DFT results

| Crystal | Space group | Theory | Remark | Result |
|---|---|---|---|---|
| Nb3RuPt2 | Pmma | r²SCAN | - | niobium 4d occupation number per atom 4.2; centre of gravity of the occupied Nb 4d states with respect to the Fermi energy -2.51 eV; ruthenium 4d occupation number per atom 7.2; centre of gravity of the occupied Ru 4d states with respect to the Fermi energy -2.50 eV; platinum 5d occupation number per atom 8.8; centre of gravity of the occupied Pt 5d states with respect to the Fermi energy -4.13 eV |
| La2HgC2 | C2/c | r²SCAN | - | unscreened free-electron (Drude) plasma energy 2.31 eV; smallest principal Drude plasma energy ħω_p 2.11 eV; lowest plasmon frequency 11.28 eV; quasi-static Q_LSPR (−ε_1/ε_2) at 633 nm 0.45; solar-weighted absorptance of an optically thick sample 45 %; fraction of daylight transmitted by a 10-nm-thick film 43 % |
| La4SnAsTe2 | P2/m | r2SCAN+rVV10 | - | intensity reflection coefficient at 450 nm 34 %; intensity reflection coefficient at 550 nm 33 %; intensity reflection coefficient at 633 nm 30 %; intensity reflection coefficient at 650 nm 30 % |
| BaSiH6 | R-3m | r²SCAN | - | conduction-band effective mass 0.44 m₀ |
| ScCuZn2 | Fm-3m | r²SCAN | - | average volume per atom 14.9 Å3/atom |
| CaNiSb | Pnma | r²SCAN | - | closest Ni–Sb contact distance 2.59 Å; closest Ca–Ni contact distance 3.03 Å |
| NbIr5Al4 | P4/mmm | r²SCAN | metallic, and in good metals electrons carry most of the heat | electronic thermal conductivity from the Wiedemann–Franz law at 300 K 150 W m⁻¹ K⁻¹; bulk-to-shear modulus ratio 1.78; longitudinal wave velocity 5.71 km s⁻¹; v_t 3.24 km s⁻¹; mean sound velocity v_m 3.60 km s⁻¹; Debye temperature 446 K; minimum lattice contribution to the thermal conductivity 1.2 W m⁻¹ K⁻¹ |
| Sr2CaS3 | P-3m1 | r2SCAN+rVV10 | - | average volume per atom 25.7 Å3/atom |